Computed values

| Compound | System | Theory | Remark | Result |
|---|---|---|---|---|
| reconstructed bare monoclinic HfO₂(001) with O then replaced by 2 Br at 0.9 per nm² | recoil ejection of Hf from the surface, kick along the outward normal to the Hf atom, which has 5 Hf-O and 1 Hf-Br bonds to the surface and lies 1.92 Å below the highest atom, 1.06 nm² cell at 0 K, one trajectory after a recoil of 14.96 eV, the departing fragment being the kicked atoms with any ligands that hung on them, less any that have broken away | r2SCAN molecular dynamics | may be off, as the trajectory didn't conserve energy well | rise of the departing fragment (at 132.54 fs) 3.51 Å; rise of the departing fragment (at 175.61 fs) 4.01 Å; rise of the departing fragment (at 230.59 fs) 4.51 Å; rise of the departing fragment (at 283.27 fs) 5.02 Å; rise of the departing fragment (at 346.27 fs) 5.51 Å |
| pristine Si(100) in the p(2×2) buckled-dimer reconstruction after an uptake of 6.8 HBr nm⁻² | recoil ejection of Br from the surface, kick along the outward normal to the Br atom, which has 1 Br-Si bond to the surface and is outermost, 1.18 nm² cell at 0 K, one trajectory after a recoil of 4.076 eV, the departing fragment being the kicked atoms with any ligands that hung on them, less any that have broken away | r2SCAN molecular dynamics | may be off, as the trajectory didn't conserve energy well | rise of the departing fragment (at 18.39 fs) 0.56 Å; rise of the departing fragment (at 35.99 fs) 1.03 Å; rise of the departing fragment (at 57.99 fs) 1.51 Å; rise of the departing fragment (at 88.79 fs) 2.02 Å; rise of the departing fragment (at 126.19 fs) 2.52 Å; rise of the departing fragment (at 394.59 fs) 3.01 Å |
| initially bare amorphous InGaZnO₄, then with 7.7 HCl per nm² added | recoil ejection of ZnCl from the surface, 5.208 eV recoil along the outward surface normal applied to ZnCl as a unit, bridging ligands included, 1 Zn-O, 2 Zn-Cl and 1 Cl-Zn surface bonds, Zn 0.91 Å beneath the topmost atom, 1.16 nm² supercell, T = 0 K, single MD trajectory, fragment taken as the kicked atoms with any ligands carried along, less any that detached | r2SCAN molecular dynamics | may be off, as the trajectory didn't conserve energy well; a learned potential made the glass | rise of the departing fragment (at 17.8 fs) 0.54 Å; rise of the departing fragment (at 35.8 fs) 1.01 Å; rise of the departing fragment (at 59.8 fs) 1.53 Å; rise of the departing fragment (at 89.8 fs) 2.01 Å; rise of the departing fragment (at 130.3 fs) 2.52 Å; rise of the departing fragment (at 173.8 fs) 3.01 Å |